r²SCAN run on SrMg₄AgZn₂ in #166 finished: width of the hyperbolic region = 0.00 eV, average interband contribution to Im(ε) in the 800–2500 nm range = 44